Task: estimate the r2SCAN+rVV10 result for a short-circuited metal-insulator-metal stack of Pt(110), monoclinic P21/c Hf0.5Zr0.5O2(001) and Pt(110) (8 cation planes thick, ordered alloy, clamped to the polar phase's lattice, twofold axis a along the polar phase's long axis, fcc Pt strained to fit the film, abrupt single-domain model, at the wider of its two interfaces) (remark: not checked against measurements; the electrode is strained by up to 5.7%; an electrode reconstructed).
Answer: areal density of contacts between oxygen in the film and platinum in the electrode 8.8 per nm², minimum O(film)–Pt(electrode) interatomic distance d_min 1.99 Å, average contact length d_avg from oxygen in the film to platinum in the electrode 2.15 Å, areal density of contacts between zirconium in the film and platinum in the electrode 6.3 per nm², minimum Zr(film)–Pt(electrode) interatomic distance d_min 2.78 Å and average contact length d_avg from zirconium in the film to platinum in the electrode 3.03 Å